Computed values

| Crystal | Symmetry | Method | Result |
|---|---|---|---|
| calcium zinc oxysulfide | P6₃mc | HSE | E_f -1.98 eV atom⁻¹ |
| PtYB | P2₁3 | GGA-PBE | D_calc 9.76 g/cm3; cohesive energy 6.19 eV atom⁻¹; total density of states (TDOS) at E_F 0.36 per eV per atom |
| BaClF | Pnma | DD-r2SCANH with spin-orbit coupling | smallest vertical gap relative to the band gap E_g, both from DD-r2SCANH 0.00 eV |
| Sn₄PdK | I4/mcm | r²SCAN | D_calc 5.72 g/cm3; cohesive energy 3.24 eV atom⁻¹; total density of states (TDOS) at E_F 0.51 per eV per atom |